First-principles data

r²SCAN gives LaIr6Sn4 intermetallic (P-6m2) a lattice parameter a of 7.563 Å and a cell length c of 4.143 Å.
LDA predicts that the (001) surface of TlAt (Fm-3m) (14.0 Å film) (remark: doubtful: it includes the strain energy of another functional's geometry) has a specific surface energy of 0.13 J/m2.
LDA gives Ti replacing Sc (site 1 of 3) in YSc3Cu4 intermetallic (P4/mmm) (1/12 substitution) (remark: doubtful: it includes the strain energy of another functional's geometry) a substitution energy of 0.60 eV.
vdW-DF2 predicts that the neutral Co vacancy (8-fold site) in Fe3Co2Ga3 intermetallic (R3m) (relative to the pure elements, supercell of 48 atoms) (remark: doubtful: it includes the strain energy of another functional's geometry) has an E_f of -0.10 eV.
PBEsol gives cobalt(III) selenide(0001) (R-3c) (film 7.7 angstroms in thickness) an electron work function of 5.11 eV.
r2SCAN+D3(BJ)-ATM predicts that Al replacing Zn (site 2 of 3) in ordered Mg0.375Cd0.25Zn0.375Se (Pm) (1/6 substitution) (remark: doubtful) has a substitution energy of 1.13 eV.
HSE06 gives a (1 0 0) slab of CoPtNi2 intermetallic (I-4m2) (film 3.6 angstroms in thickness) (remark: doubtful: it includes the strain energy of another functional's geometry) a specific surface energy of 1.76 J/m2.
PET-OMat-S (machine-learned potential) gives Ga3N2P (P31m) a mean atomic volume of 14.5 A^3/atom.
HSE06 predicts that a (0 1 0) slab of titanium vanadium silicide (Ti2V3Si4) (P21/c) (film 6.4 angstroms in thickness) has an average DOS within approximately ±0.2 eV of the Fermi level of 0.511 states/eV per atom.
PBEsol gives the (100) surface of MnFeSn4 (I422) (9.7 Å film) a calculated band-gap energy of 0.00 eV.
r²SCAN gives a (1 0 0) slab of actinium zinc vanadium nitride (AcZn2VN4) (I-42m) (film 10.7 angstroms in thickness) an electron affinity χ of 4.11 eV.
HSE06 predicts that B24C5As (P1) (near configuration) (remark: doubtful: the cells may differ in a second way, such as a distortion that only some of them made, so their differences needn't come from the stated change) has a calculated maximum bandgap in the neighbourhood of the Fermi energy of 1.449 eV and a calculated energy separation between the highest filled and lowest empty states of 1.015 eV.
r2SCAN50 predicts that the neutral Br vacancy in YHBrI (P-6m2) (simulation box of 32 atoms) (remark: doubtful) has a calculated maximum bandgap in the neighbourhood of the Fermi energy of 3.219 eV.
r²SCAN predicts that Cl replacing O (site 1 of 2) in tantalum titanium oxide (TaTi2O6) (P42/mnm) (1/24 substitution) has an average DOS within approximately ±0.4 eV of the Fermi level of 0.304 states/eV per atom, a spin polarization near E_F of 74.06 %, a total spin moment per cell of 5 μ_B and a maximum site-projected spin moment of 0.516 μ_B.
HSE06 predicts that palladium silicide(3 1 1) (Fm-3m) (film 11.9 angstroms in thickness) (remark: doubtful: it includes the strain energy of another functional's geometry) has a specific surface energy of 1.43 J/m2.
rVV10 gives Br replacing Te in ZrSeTe (P21/m) (dopant: Br, 25%) an average DOS within approximately ±0.4 eV of the Fermi level of 0.419 states/eV per atom.
HSE06 gives a (10-10) slab of titanium cobalt silicide (Ti2Co3Si) (P63/mmc) (film 8.3 angstroms in thickness) (remark: doubtful: it includes the strain energy of another functional's geometry) a specific surface energy of 2.85 J/m2.
rev-vdW-DF2 gives In replacing W (next to 2 S and 4 Se) in ordered TaWS0.5Se3.5 (Pm) (1/8 substitution) an average DOS within approximately ±0.4 eV of the Fermi level of 0.436 states/eV per atom.
r²SCAN predicts that B substituting for Zn (site 2 of 2) in CdHg3Zn2S6 (P3m1) (1 in 6) (remark: doubtful) has a substitution energy of 3.28 eV.
HSE06 gives Ru replacing Fe in yttrium niobium iron silicide (Y2NbFeSi2) (P-4m2) (1/4 substitution) an average DOS within approximately ±0.4 eV of the Fermi level of 0.501 states/eV per atom, a spin polarization near E_F of -5.19 %, a total spin moment per cell of 8.369 μ_B and a maximum site-projected spin moment of 3.255 μ_B.
HSE06 predicts that the neutral Sc vacancy (site 2 of 3) in Sc5AuAl4 intermetallic (P4/mmm) (simulation box of 40 atoms) has an average DOS within approximately ±0.4 eV of the Fermi level of 0.429 states/eV per atom.
r²SCAN gives a (10-10) slab of cesium copper arsenide (Cs5CuAs2) (R-3m) (film 8.8 angstroms in thickness) a specific surface energy of 0.27 J/m2.
PET-MAD-S 1.6 (machine-learned potential) predicts that a neutral Si-on-Sn antisite defect (next to 1 C) in Sn2Si4C3Ge3 (Pm) (relative to the pure elements, supercell of 24 atoms) has an E_f of -0.81 eV.
PBEsol predicts that a (1 1 0) slab of strontium ruthenium oxide (Sr2Ru3O8) (C2/m) (film 5.4 angstroms in thickness) (remark: doubtful) has a specific surface energy of 0.84 J/m2.